crystal	case	theory	remark	upper bound on the rate constant as log10(k/s⁻¹), 300 °C, 100 Pa N2
gas-phase reaction AlH2(CH3CH(CH3)O) → AlH2(CH3CHO) + CH3	-	a collision-limit estimate on r2SCAN-D4//PBE0-D3(BJ) with Lindemann falloff	not checked against measurements	-9.2
the gas-phase reaction Mo(CH2CHCH2)Cp(CO)2 → Mo(CH2CHCH2)(CO)2 + Cp	-	a collision-limit estimate on r2SCAN-D4//PBE0-D3(BJ) with Lindemann falloff	not checked against measurements; a ground state's spin is unsure	-19.5
gas-phase reaction BH2N(C(CH3)(NCH3))(CH3) → BH2N(C(CH3)(N))(CH3) + CH3	-	a collision-limit estimate on CCSD(T)//PBE0-D3(BJ) with Lindemann falloff	not checked against measurements	-9.9
gas-phase reaction Al(C2H5)2(EtCp) → Al(cyclo[C(CH2)CHCHCHCH])(C2H5)2 + CH3	-	a collision-limit estimate on PBE0-D3(BJ) with Lindemann falloff	not checked against measurements	-8.9
gas-phase reaction SiH3N(CH3)2 → SiH3NCH3 + CH3	-	a collision-limit estimate on CCSD(T)//PBE0-D3(BJ) with Lindemann falloff	not checked against measurements	-12.9
gas-phase reaction CH2CHCHO → CH2CHCO + H	-	a collision-limit estimate on ωB97M-V//PBE0-D3(BJ) with Lindemann falloff	not checked against measurements	-16.5
gas-phase reaction Si2Cl6 → 2 SiCl3	-	a collision-limit estimate on r2SCAN-D4//PBE0-D3(BJ) with Lindemann falloff	not checked against measurements	-6.7
gas-phase reaction Al(CH3CH(CH2)CH3)2Cp → Al(CH3CH(CH2)CH3)Cp + CH3CH(CH2)CH3	-	a collision-limit estimate on ωB97M(2)//PBE0-D3(BJ) with Lindemann falloff	not checked against measurements	-8.1
gas-phase reaction Ru(dmbd)(CO)3 → Ru(CO)3 + dmbd	dmbd: 2,3-dimethylbutadiene	a collision-limit estimate on CCSD(T)//PBE0-D3(BJ) with Lindemann falloff	not checked against measurements	-5.9
gas-phase reaction MoOCl2 → MoOCl + Cl	-	a collision-limit estimate on CCSD(T)//PBE0-D3(BJ) with Lindemann falloff	not checked against measurements	-24.4
gas-phase reaction MoCp2Cl2 → MoCp2Cl + Cl	-	a collision-limit estimate on CCSD(T)//PBE0-D3(BJ) with Lindemann falloff	not checked against measurements	-8.5
the gas-phase reaction Al(CH3CH(CH3)O)I2 → AlI2 + CH3CH(CH3)O	-	a collision-limit estimate on ωB97M-V//PBE0-D3(BJ) with Lindemann falloff	not checked against measurements	-22.7
gas-phase reaction Al(CH3CH(CH3)O)Cl2 → Al(CH3CHO)Cl2 + CH3	-	a collision-limit estimate on ωB97M(2)//PBE0-D3(BJ) with Lindemann falloff	not checked against measurements	-14.4
gas-phase reaction cyclo[CH(CH3)CH2CH2CH2CH2] → cyclo[CH2CH2CH2CH2CH] + CH3	-	a collision-limit estimate on CCSD(T)//PBE0-D3(BJ) with Lindemann falloff	not checked against measurements	-13.6
gas-phase reaction SiI3CH3 → CH3 + SiI3	-	a collision-limit estimate on ωB97M(2)//PBE0-D3(BJ) with Lindemann falloff	not checked against measurements	-14.4
gas-phase reaction Mo(N(CH3)2)4 → Mo(N(CH3)2)3 + N(CH3)2	-	a collision-limit estimate on r2SCAN-D4//PBE0-D3(BJ) with Lindemann falloff	not checked against measurements; the products need a change of spin	-3.3
gas-phase reaction CHCCHCHCHO → CHCCHCHCO + H	-	a collision-limit estimate on PBE0-D3(BJ) with Lindemann falloff	not checked against measurements	-12.4
the gas-phase reaction cyclo[CH(CH2CH3)CH2CH2CH2CH2CH2] → cyclo[CH2CH2CH2CH2CH2CH] + C2H5	-	a collision-limit estimate on r2SCAN-D4//PBE0-D3(BJ) with Lindemann falloff	not checked against measurements	-8.6
gas-phase reaction Co(EtCp)2 → Co + [CH3][CH2][C]1[CH][CH][CH]([CH]2[CH][CH][CH][C]2[CH2][CH3])[CH]1	-	transition-state theory on ωB97M(2)//PBE0-D3(BJ) with Lindemann falloff	the same calculation in ωB97M-V missed its lab check on main-group rates; the saddle lies below the separated products; far from the other functionals; a ground state's spin is unsure; a bond opens before this saddle, over an unknown barrier; the products need a change of spin	-32.3
gas-phase reaction Ru(C6H6)(tmm) → Ru(tmm) + C6H6	tmm: trimethylenemethane	a collision-limit estimate on r2SCAN-D4//PBE0-D3(BJ) with Lindemann falloff	not checked against measurements	-8.2
gas-phase reaction RhF3 → RhF2 + F	-	a collision-limit estimate on CCSD(T)//PBE0-D3(BJ) with Lindemann falloff	not checked against measurements; the program warned about an electronic state	-6.7
gas-phase reaction cyclo[CH2CH2CH2CH2CH2CH2] → cyclo[CH2CH2CH2CH2CH2CH] + H	-	a collision-limit estimate on ωB97M-V//PBE0-D3(BJ) with Lindemann falloff	not checked against measurements	-19.5
gas-phase reaction Al(CH3CH(CH2)CH3)2(dmap) → Al(CH3CH(CH2)CH3)2 + dmap	dmap: 1-dimethylamino-2-propoxide	a collision-limit estimate on CCSD(T)//PBE0-D3(BJ) with Lindemann falloff	not checked against measurements	-32.0
gas-phase reaction RuF4 → RuF3 + F	-	a collision-limit estimate on ωB97M-V//PBE0-D3(BJ) with Lindemann falloff	not checked against measurements	-13.8
gas-phase reaction cyclo[CH2CH2CH2CH2CHCH] → cyclo[CH2CH2CHCH2CHCH] + H	-	a collision-limit estimate on r2SCAN-D4//PBE0-D3(BJ) with Lindemann falloff	not checked against measurements	-17.6
gas-phase reaction Al(N(CH3)2)2(Me-amd) → Al(N(CH3)2)2 + Me-amd	Me-amd: N,N'-dimethylacetamidinate	a collision-limit estimate on ωB97M(2)//PBE0-D3(BJ) with Lindemann falloff	not checked against measurements	-24.5
gas-phase reaction SiCl3OCH3 → SiCl3OCH2 + H	-	a collision-limit estimate on ωB97M(2)//PBE0-D3(BJ) with Lindemann falloff	not checked against measurements	-20.4
gas-phase reaction CHCCHCHCHO → CHCHCCH + HCO	-	a collision-limit estimate on r2SCAN-D4//PBE0-D3(BJ) with Lindemann falloff	not checked against measurements	-16.7
gas-phase reaction Hf(N(CH3)2)3Cp → Hf(CH3NCH2)(N(CH3)2)Cp + HN(CH3)2	-	transition-state theory on ωB97M-V//PBE0-D3(BJ) with Lindemann falloff	this method missed its lab check on main-group rates; the saddle lies below the separated products	-1.1
the gas-phase reaction TiBr4 → TiBr3 + Br	-	a collision-limit estimate on r2SCAN-D4//PBE0-D3(BJ) with Lindemann falloff	not checked against measurements	-14.4
gas-phase reaction CH2CCHC(CH2)OH → CH2CCHC(CH2)O + H	-	a collision-limit estimate on r2SCAN-D4//PBE0-D3(BJ) with Lindemann falloff	not checked against measurements	-13.2
gas-phase reaction AlH(CH3)Cl → AlHCl + CH3	-	a collision-limit estimate on r2SCAN-D4//PBE0-D3(BJ) with Lindemann falloff	not checked against measurements	-12.4